Simulation summary

IrO4Ru (I41md, No. 109), 193Ir Mössbauer spectrum
functional: DFT (r2SCAN)
quadrupole splitting (Ir): -3.20 mm/s
field gradient Vzz (Ir): -19.3 ×10²¹ V/m²
field gradient's asymmetry (Ir): 0.67

AlNOZn (Pmc21, No. 26)
functional: r²SCAN + spin-orbit coupling
undoped Seebeck coefficient (a, 900 K): 25 μV/K

Ga2Ir2Sr (Fddd, No. 70)
functional: DFT (r2SCAN)
quadrupole coupling size (Ir): 631 MHz
highest NQR line (Ir): 316 MHz

U2SiO8·2H2O (Fddd)
functional: DFT (r2SCAN)
hole polaron mass: 10 m_e

AlCa2Sr (P4/mmm, No. 123)
functional: DFT (r2SCAN)
magnetic moment: 0.0 μB/atom

AuLaPd6 (P4/mmm, No. 123), 197Au Mössbauer spectrum
functional: DFT (r2SCAN)
quadrupole splitting (Au): -0.34 mm/s
field gradient Vzz (Au): -3.21 ×10²¹ V/m²
field gradient's asymmetry (Au): 0.00

BiCa2O6Sc (P21/c, No. 14), holes
functional: r²SCAN + spin-orbit coupling
highest power factor over relaxation time (300 K): 21 ×10¹⁰ W/(m K² s)
highest power factor over relaxation time (600 K): 29 ×10¹⁰ W/(m K² s)
highest power factor over relaxation time (900 K): 29 ×10¹⁰ W/(m K² s)

rutile magnesium difluoride, Zn_{Mg}, in the growth that favours it most
functional: r²SCAN with HSE06 band edges
formation energy with Fermi level in mid gap: 0.02 eV

Ti5Ru3 (P4/mmm)
functional: DFT (r2SCAN)
electrons outside the atoms per formula unit: 0.16

La2Si4Zr3 (P21/c, No. 14)
functional: DFT (r2SCAN)
elastic constant (C46): -0.8 GPa

Br6Cs2HgPu (Pmmn, No. 59)
functional: r²SCAN+U
quadrupole coupling size (Hg): 28.7 MHz
highest NQR line (Hg): 15.2 MHz

β-lithium orthophosphate, Mn_{Li}, site 4b at 0.25 0.33 0.5, in the growth that favours it most
functional: r²SCAN with HSE06 band edges
remark: further charges may be stable
formation energy with Fermi level in mid gap: 0.74 eV

Fe3Ge4IrLa2 (P-4m2, No. 115)
functional: DFT (r2SCAN)
field gradient Vzz (Ir): -0.84 ×10²¹ V/m²
field gradient's asymmetry (Ir): 0.90

BaMg3Sn2 (C2/m)
functional: HSE06 + spin-orbit coupling
undoped Seebeck coefficient (second, 900 K): -7 μV/K

IrLa2Sn2 (C2/m, No. 12)
functional: DFT (r2SCAN)
field gradient Vzz (Ir): 15.5 ×10²¹ V/m²
field gradient's asymmetry (Ir): 0.12
quadrupole coupling size (Ir): 306 MHz
highest NQR line (Ir): 154 MHz

MnRbTe3Y (Cmcm, No. 63)
functional: r²SCAN + spin-orbit coupling
orbital moments (spins along [−0.04 1 0], Mn): 0.039 μB
orbital moments (spins along [1 0 0], Mn): 0.039 μB